Computed values

| formula | symmetry | case | method | median mean free path Λ of thermal energy carriers [nm] | median group velocity of heat-carrying phonons [km s⁻¹] | median lifetime of heat-carrying phonons [ps] |
|---|---|---|---|---|---|---|
| monoclinic SiPN₃ | Cc, No. 9 | at 300 kelvin | r2SCAN | 330 | 5.7 | 54 |
| arsenopyrite-type FeAsTe | - | at 300 kelvin | r2SCAN | 94 | 3.0 | 29 |
| cubic CuAlCr₄Se₈ (copper aluminum chromium selenide) | F4̄3m, No. 216 | at 600 kelvin | r2SCAN | 61 | 2.5 | 17 |
| orthorhombic CsGdSiS₄ | P2₁2₁2₁, No. 19 | at 300 kelvin | r2SCAN+rVV10 | 14 | 1.6 | 8.7 |
| monoclinic AuSbO₃ | C2/m, No. 12 | at 300 kelvin | r2SCAN | 57 | 2.3 | 28 |
| tetragonal Zn₂SnSiAs₄ | I4̄2m, No. 121 | at 600 kelvin | r2SCAN | 98 | 2.4 | 34 |
| SrCu(TeO3)2 | C2/c | at 600 K | r2SCAN | 6.1 | 2.0 | 3.1 |
| Ca2GaRuO6 | P21/c | at 600 K | r2SCAN | 14 | 3.8 | 3.0 |
| BaIn2Se2S2 | Cccm | at 300 K | r2SCAN+rVV10 | 48 | 1.7 | 26 |
| orthorhombic chromium disilicide (CrSi₂) | Fddd, No. 70 | at 300 kelvin | r2SCAN | 26 | 4.5 | 6.8 |
| orthorhombic InP₄N₇ | Pmn2₁, No. 31 | at 600 kelvin | r2SCAN | 3.9 | 2.5 | 1.5 |
| B13C2 | R-3m | at 600 K | r2SCAN | 61 | 7.8 | 7.0 |
| tetragonal MgGaAlO₄ (magnesium gallium aluminum oxide) | P4₁22, No. 91 | at 300 kelvin | r2SCAN | 170 | 5.0 | 29 |
| Ruddlesden-Popper Sr₃Mn₂O₇ | - | at 300 kelvin | r2SCAN+U | 32 | 3.7 | 8.8 |
| monoclinic magnesium pyrovanadate (Mg₂V₂O₇) | C2/c, No. 15 | at 600 kelvin | r2SCAN | 2.0 | 2.5 | 0.98 |
| SrSbAsO6 | P312 | at 600 K | r2SCAN | 15 | 3.0 | 5.3 |
| orthorhombic lead tetraborate (PbB₄O₇) | Pmn2₁, No. 31 | at 300 kelvin | r2SCAN | 12 | 3.0 | 3.5 |
| tetragonal SiS2 | I-42d | at 300 K | r2SCAN | 47 | 2.9 | 15 |
| orthorhombic MnFeGaO₄ (manganese iron gallium oxide) | Imma, No. 74 | at 300 kelvin | r2SCAN+U | 130 | 3.8 | 30 |
| orthorhombic dicesium sulfide (Cs₂S) | Pnma, No. 62 | at 300 kelvin | r2SCAN+rVV10 | 6.0 | 1.2 | 5.0 |
| cubic Rb₂YPuO₆ (rubidium yttrium plutonium oxide) | Fm3̄m, No. 225 | at 600 kelvin | r2SCAN | 13 | 2.6 | 5.2 |
| triclinic Mn(PO₄)F | P1̄, No. 2 | at 300 kelvin | r2SCAN+U | 45 | 3.8 | 10 |
| tetragonal Mg₃ZnO₄ (magnesium zinc oxide) | P4/mmm, No. 123 | at 600 kelvin | r2SCAN | 27 | 4.9 | 4.3 |
| tetragonal europium(II) molybdate (EuMoO₄) | I4₁/a, No. 88 | at 600 kelvin | r2SCAN | 7.5 | 2.4 | 2.8 |
| rhombohedral TlSmS₂ (thallium samarium sulfide) | R3̄m, No. 166 | at 300 kelvin | r2SCAN+rVV10 | 11 | 1.9 | 5.7 |
| rhombohedral CuAlP₂Se₆ | R3, No. 146 | at 300 kelvin | r2SCAN+rVV10 | 29 | 2.0 | 14 |
| tetragonal Hg₃BeS₄ (mercury beryllium sulfide) | I4̄2m, No. 121 | at 300 kelvin | r2SCAN | 11 | 1.4 | 5.6 |
| Sr2Cu2O5 | Pbam | at 300 K | r2SCAN | 13 | 3.0 | 3.8 |
| monoclinic MnOF | C2/m, No. 12 | at 300 kelvin | r2SCAN+U | 29 | 3.9 | 6.6 |
| CaSeO3 | P21/c | at 600 K | r2SCAN | 7.6 | 2.8 | 2.5 |
| GdP5 | P21/m | at 600 K | r2SCAN | 35 | 2.8 | 11 |
| monoclinic AgIn(SeO₄)₂ | C2/m, No. 12 | at 300 kelvin | r2SCAN | 3.0 | 1.7 | 1.8 |